Calculated properties

Compound & Symmetry & Functional & V/N [A^3/atom] \\
\hline
LaPtSi₂ & Cmcm, no. 63 & r2SCAN & 19.7 \\
Hf₃Zr₂WSi₆C₁₂ & P31m, no. 157 & PBEsol & 12.8 \\
ScBi₂O₄I & P4/mmm, no. 123 & r2SCAN & 17.6 \\
Ba₂HfTiS₆ & P4mm, no. 99 & SevenNet-l3i5 (machine-learned potential) & 24.0 \\
Sm2SbO2 & I4/mmm & MACE-MPA-0 (machine-learned potential) & 21.1 \\
Fe6Pd8CoNi & Cmmm & EAM (force field) & 13.3 \\
Pd₅Sn & C2/m, no. 12 & PBEsol & 15.3 \\
HfZrTi₂N₄ & P4mm, no. 99 & r2SCAN & 10.8 \\
Sc4Ir2CuAgAl8 & Cm & SevenNet-l3i5 (machine-learned potential) & 17.2 \\
Ba₂ZnNAs & P2₁/m, no. 11 & MS-PBEl & 26.6 \\
In₂HfSiO₇ & Cm, no. 8 & PBEsol & 13.5 \\
half-Heusler TiNiGe & F-43m & LDA & 14.3 \\
Ba5Mg & C2/m & r2SCAN & 57.9 \\
InGaAl₄Sb₆ & Cm, no. 8 & r2SCAN & 30.3 \\
Cs₂CaI₃Cl & Immm, no. 71 & r2SCAN & 46.6 \\
MgZrPd₂ & Fm3̄m, no. 225 & EAM (force field) & 18.3 \\
Sc₂InSi₂ & P4/mbm, no. 127 & r2SCAN & 18.7 \\
Cu₈Si₃Ge & I4mm, no. 107 & PET-OMAD-S (machine-learned potential) & 12.7 \\
In3Sn3GaBi & Pmm2 & PBEsol & 25.6 \\
Mg4GaSn & P4/mmm & PBEsol & 23.9 \\
Zn₄SSe₂Te & Amm2, no. 38 & PET-OMAD-S (machine-learned potential) & 22.9 \\
orthorhombic Ti₃Sn & - & r2SCAN & 17.8 \\
Sr₃Au₄Al₂ & C2/m, no. 12 & r2SCAN & 25.0 \\
LaPdSb₂ & P4/nmm, no. 129 & r2SCAN & 26.0 \\